Simulation summary

We ran LDA on a (100)-oriented Zn₂BaAsSb surface (P4/nmm, no. 129) (4.8 Å film) and found that its electronic density of states near the Fermi level (within about 0.2 eV) is 0.319 states/eV per atom.
We ran MGGAC on NiPt₂W (I4/mmm, no. 139) and found that its electronic density of states near the Fermi level (within about 0.2 eV) is 0.658 states/eV per atom and its mean Fermi velocity ⟨vF⟩ is 3.607 10⁵ m/s.
When a sheet of VHf₃Te₈ (R3̄m, no. 166) (2 layers) is calculated with r2SCAN+D3(BJ), the electronic density of states near the Fermi level (within about 0.2 eV) is 0.399 states/eV per atom and the spin polarization near EF is 66.98 %.
We ran HSE06 on a (001)-oriented Co₇Nb₂ surface (C2/m, no. 12) (17.5 Å film) (remark: doubtful: the cells may be in different spin or electronic states, so their differences needn't come from the stated change) and found that its electronic density of states near the Fermi level (within about 0.2 eV) is 0.336 states/eV per atom and its spin polarization near EF is 22.20 %.
We ran WC on a (110)-oriented IrW surface (P4/mmm, no. 123) (5.8 Å film) and found that its electronic density of states near the Fermi level (within about 0.2 eV) is 1.005 states/eV per atom.
We ran r²SCAN on a (100)-oriented Zr₃Hf₂YN₆ surface (C2/m, no. 12) (6.9 Å film) and found that its electronic density of states near the Fermi level (within about 0.2 eV) is 0.253 states/eV per atom.
We ran HSE06 on a (100)-oriented CoScBN surface (P4/nmm, no. 129) (6.6 Å film) and found that its electronic density of states near the Fermi level (within about 0.2 eV) is 0.212 states/eV per atom.
When a (11-20) film of PdPtMg₄Ge₂ (about 9 Å thick) is calculated with MGGAC, the electronic density of states near the Fermi level (within about 0.2 eV) is 0.200 states/eV per atom.
When the (100) surface of MoRh2 (Pnma) (7.1 Å film) is calculated with PBEsol, the electronic density of states near the Fermi level (within about 0.2 eV) is 1.168 states/eV per atom.
We ran HSE06 on a (100)-oriented AlHf₂ surface (I4/mcm, no. 140) (10.1 Å film) and found that its electronic density of states near the Fermi level (within about 0.2 eV) is 0.610 states/eV per atom.
When a (100)-oriented PtRh₂Fe surface (I4̄m2, no. 119) (5.7 Å film) is calculated with vdW-DF2, the electronic density of states near the Fermi level (within about 0.2 eV) is 1.704 states/eV per atom, the spin polarization near EF is -2.28 % and the highest spin magnetic moment among all atomic sites is 3.024 Bohr magnetons.
We ran PBEsol on Al₄Cu (R3̄m, no. 166) and found that its electronic density of states near the Fermi level (within about 0.2 eV) is 0.388 states/eV per atom.